Computed values

Task: estimate the rev-vdW-DF2//r²SCAN+rVV10 result for the etch step (*O)Si(OH)3 + H2O(g) → *OH + Si(OH)4(g) (H2O breaking the last Si-O back bond, with a neighbouring group of the surface as the proton's relay; once the site has reacted with 1 H2O) on amorphous SiO2 with 4.1 OH per nm² (at a site where one Si atom starts bonded to O at 1.61, O at 1.62, O at 1.63, O at 1.64 Å, 1.45 nm² cell) (remark: r2SCAN+rVV10 missed its lab check on barriers; one patch of a glass that a learned potential made; one site of one small amorphous model; the surface is metastable, as it has a lower form).
Answer: E_a from the adsorbed state 1.15 eV, apparent activation barrier relative to the separated reactants 0.57 eV, activation energy of the reverse reaction, measured from the adsorbed products 1.10 eV and maximum energy climb along the path through desorption, from any state to a later one 1.29 eV

Task: estimate the RPBE//r²SCAN+rVV10 result for the reaction GaCl3(g) + H* → GaCl2* + HCl(g) (exchange with a surface group; the two bonds swap partners) at a surface Si atom on Si(111):H (in-plane supercell area 1.15 nm²) (remark: not checked against measurements).
Answer: E_a from the adsorbed state 1.48 eV, relative energy of the transition state (zero = separated reactants) 1.59 eV, reverse reaction barrier relative to the adsorbed product state 0.95 eV and overall barrier height, largest energy difference between any state and a later, higher one, counting desorption 1.59 eV